Computed values

r2SCANh run on manganese cobalt arsenide MnCoAs (F-43m, No. 216) finished: volume per atom = 15.7 Å³/atom